## AsCaNNi (P4/nmm, no. 129)
DFT (r2SCAN) results
D(E$_{F}$): 0.29 per eV per atom

## body-centered cubic elemental lithium
DFT (r2SCAN) results
D(E$_{F}$): 0.43 per eV per atom

## Y6RhZn (I4/mmm)
DFT (r2SCAN) results
D(E$_{F}$): 0.73 per eV per atom

## Ca$_{2}$Co$_{5}$Ge$_{4}$ (Fmmm, no. 69)
DFT (r2SCAN) results
D(E$_{F}$): 0.33 per eV per atom